Calculated properties

HSE06 predicts that SrFeTeO6 (001) (space group C2, no. 5) (outermost layer half a layer of Sr, subsurface O, from the bulk band edges) has an ionisation energy of 4.8 eV. HSE06 predicts that strontium magnesium tungstate (001) (space group I4/m, no. 87) (outermost layer MgWO4, subsurface Sr2O2, from the bulk band edges) has an ionisation energy of 7.0 eV. r2SCAN gives rutile zinc fluoride (110) (outermost layer F, subsurface Zn2F2, from the bulk band edges) an ionisation energy of 9.0 eV. r²SCAN+rVV10 gives the (011) surface of Sb4Se3S3 (space group Pmc21) (ending in S over Se, from the bulk band edges) an ionisation energy of 5.9 eV. r²SCAN+U gives CaNiP2O7 (100) (space group P-1, no. 2) (outermost layer O, subsurface O and O, from the bulk band edges) an ionisation energy of 7.3 eV. HSE06 gives the (0001) surface of Nd3CuSnS7 (space group P63) (ending in half a plane of S over S, from the bulk band edges) (remark: 4f levels left out) an ionisation energy of 6.0 eV. r2SCAN predicts that the (110) surface of BaHo2PdO5 (space group P4/mbm) (ending in half a plane of Ba2O2 over Ho, from the bulk band edges) (remark: 4f levels left out) has an ionisation energy of 3.3 eV. r2SCAN gives ordered MgSe0.5S0.5 (10-10) (space group P3m1, no. 156) (outermost layer MgSe, subsurface MgS, from the bulk band edges) an ionisation energy of 6.8 eV. r2SCAN gives the (100) surface of Sr2SnO4 (space group P42/ncm) (ending in half a plane of O over O, from the bulk band edges) an ionisation energy of 6.3 eV. r²SCAN+rVV10 predicts that MgPSe2S (001) (space group C2/m, no. 12) (outermost layer 2 Se, subsurface S, from the bulk band edges) has an ionisation energy of 6.3 eV. r2SCAN gives the (100) surface of Ag3In2(PO4)3 (space group C2/c) (ending in O over O and Ag3P, from the bulk band edges) an ionisation energy of 6.1 eV. HSE06 gives Zn3BeSe4 (110) (space group I-42m, no. 121) (outermost layer ZnBeSe2, subsurface Se, from the bulk band edges) an ionisation energy of 6.4 eV.